We ran PBEsol+D3 on tellurium substituting for antimony in rubidium tin antimonide (Rb2SnSb2) (C2/c, no. 15) (1 out of 12) and found that its total spin moment m_s of the cell is 0.962 Bohr magnetons and its largest atomic spin magnetic moment is 0.171 Bohr magnetons.

When a neutral antimony vacancy (site 5 of 8) in indium gallium aluminum antimonide (In2GaAlSb4) (Pm, no. 6) (32-atom simulation cell) is calculated with LDA, the calculated HOMO-LUMO gap is 0.000 eV.

When the Fe-Ni-Al compound Fe2Ni3Al3 (Amm2, no. 38) is calculated with GGA-PBEsol, the θ_D from elastic constants is 442.2 K.

We ran r2SCAN-L on As substituting for Ir in Nb3Ir (Pm-3n) (1 in 8) (remark: doubtful: it includes the strain energy of another functional's geometry) and found that its substitutional energy is 0.68 eV.

We ran v2-sregTM on the (110) surface of HfNb2CN2 (I4mm) (4.4 Å film) (remark: doubtful) and found that its vacuum work function is 2.86 eV.

When CdZn5Se4TeS (P3, no. 143) is calculated with WC (remark: doubtful: it includes the strain energy of another functional's geometry), the formation enthalpy is -0.62 eV per atom.

When a neutral zinc vacancy (site 3 of 3) in Pd-Zn compound PdZn3 (C2/m, no. 12) (32-atom simulation cell) is calculated with GAM, the density of electronic states g(E) within roughly 0.4 eV on either side of the Fermi level is 0.306 states/eV per atom.

When a neutral O vacancy (5-fold site) in NaBa2Ta3O9 (P-3m1) (30-atom cell, from the pure elements) is calculated with HSE06 (remark: doubtful: it includes the strain energy of another functional's geometry), the formation enthalpy is 6.79 eV.